Ti3Al25 (R-3m, #166) / DFT-r2SCAN / net moment 0.00 μB/atom